Computed values

Al(CH3)3Cl* → Al(CH3)3* + Cl* on Ni(111) | r2SCAN+rVV10//rev-vdW-DF2 (remark: this method puts whole depositions too far uphill; a bond is so stretched that an adsorbate may be little more than its pieces) | reaction energy relative to isolated adsorbed species, without coadsorbate interactions: -0.05 eV
CoH(PF3)4(ads) → CoH(PF3)3(ads) + PF3(ads) on mixed-terminated (Co/Si) CoSi2(110) | r2SCAN+rVV10//rev-vdW-DF2 (remark: this method puts whole depositions too far uphill) | reaction energy relative to isolated adsorbed species, without coadsorbate interactions: -2.77 eV
Al–Cl scission in adsorbed Al(CH3CH(CH2)CH3)3Cl yielding surface-bound Al(CH3CH(CH2)CH3)3 and Cl fragments on Al/Ru-terminated RuAl(110) | r2SCAN+rVV10//rev-vdW-DF2 (remark: this method puts whole depositions too far uphill; the slab's lower magnetic state isn't used) | reaction energy relative to isolated adsorbed species, without coadsorbate interactions: -1.08 eV
CH3NCH2* dissociation into CH3NCH* + H* on ScSi(010) (Sc/Si termination, c < a < b setting) | RPBE//rev-vdW-DF2 (remark: not checked against measurements) | reaction energy relative to isolated adsorbed species, without coadsorbate interactions: 0.30 eV